Computed values

compound; space group; case; functional; result
Li2RuO3; C2/m, monoclinic; -; r2SCAN; mean absorption of a small sphere in water from 400 to 700 nm 1.3 μm² per μm³
In4Sn; R3m, rhombohedral; wavelength: 633, thickness: 10; r2SCAN; "mean absorption of a small sphere in water from 400 to 700 nm 3.9 μm² per μm³; mean absorption of a small sphere in water from 700 to 1350 nm 1.1 μm² per μm³; mean ε2 of the transitions between bands from 800 to 2500 nm 79.7"
ScGa2Al3; P4/mmm; wavelength: 633, thickness: 10; PBEsol; "mean absorption of a small sphere in water from 400 to 700 nm 7.5 μm² per μm³; mean absorption of a small sphere in water from 700 to 1350 nm 2.6 μm² per μm³; mean ε2 of the transitions between bands from 800 to 2500 nm 71.0"
Hg2Cd; I4/mmm; wavelength: 413, thickness: 10; r2SCAN; "mean absorption of a small sphere in water from 400 to 700 nm 13.3 μm² per μm³; mean absorption of a small sphere in water from 700 to 1350 nm 2.9 μm² per μm³; mean ε2 of the transitions between bands from 800 to 2500 nm 37.7"
MgIrSn; F-43m; wavelength: 633, thickness: 10; PBEsol; "mean absorption of a small sphere in water from 400 to 700 nm 23.2 μm² per μm³; mean absorption of a small sphere in water from 700 to 1350 nm 4.6 μm² per μm³; mean ε2 of the transitions between bands from 800 to 2500 nm 23.5"
SrPt2Ge2; I4/mmm; wavelength: 633, thickness: 10; r2SCAN; "mean absorption of a small sphere in water from 400 to 700 nm 25.9 μm² per μm³; mean absorption of a small sphere in water from 700 to 1350 nm 8.2 μm² per μm³; mean ε2 of the transitions between bands from 800 to 2500 nm 22.1"
BaIr2Si2; I4/mmm, tetragonal; wavelength: 633, thickness: 10; r2SCAN; "mean absorption of a small sphere in water from 400 to 700 nm 17.9 μm² per μm³; mean absorption of a small sphere in water from 700 to 1350 nm 5.8 μm² per μm³; mean ε2 of the transitions between bands from 800 to 2500 nm 16.5"
MoNiP8; P-31c, trigonal; -; r2SCAN; mean absorption of a small sphere in water from 400 to 700 nm 9.5 μm² per μm³
InHfS2; R-3m, rhombohedral; wavelength: 633, thickness: 10; PBEsol; "mean absorption of a small sphere in water from 400 to 700 nm 12.6 μm² per μm³; mean absorption of a small sphere in water from 700 to 1350 nm 14.1 μm² per μm³; mean ε2 of the transitions between bands from 800 to 2500 nm 9.0"
YRu2As2; I4/mmm, tetragonal; wavelength: 633, thickness: 10; PBEsol; "mean absorption of a small sphere in water from 400 to 700 nm 14.7 μm² per μm³; mean absorption of a small sphere in water from 700 to 1350 nm 5.7 μm² per μm³; mean ε2 of the transitions between bands from 800 to 2500 nm 23.7"
orthorhombic WTe2; -; -; r2SCAN+rVV10; mean absorption of a small sphere in water from 400 to 700 nm 6.6 μm² per μm³
LiHf2Rh3; P-3m1, trigonal; wavelength: 633, thickness: 10; PBEsol; "mean absorption of a small sphere in water from 400 to 700 nm 15.3 μm² per μm³; mean absorption of a small sphere in water from 700 to 1350 nm 5.8 μm² per μm³; mean ε2 of the transitions between bands from 800 to 2500 nm 35.9"
Y3InC; Pm-3m; -; r2SCAN; mean absorption of a small sphere in water from 400 to 700 nm 11.6 μm² per μm³
Rh2Si; Pnma, orthorhombic; -; r2SCAN; mean absorption of a small sphere in water from 400 to 700 nm 15.2 μm² per μm³
Th3Ru; Cmcm, orthorhombic; wavelength: 633, thickness: 10; PBEsol; "mean absorption of a small sphere in water from 400 to 700 nm 11.1 μm² per μm³; mean absorption of a small sphere in water from 700 to 1350 nm 2.5 μm² per μm³; mean ε2 of the transitions between bands from 800 to 2500 nm 84.9"
SbTe; P-3m1; -; r2SCAN+rVV10; mean absorption of a small sphere in water from 400 to 700 nm 7.1 μm² per μm³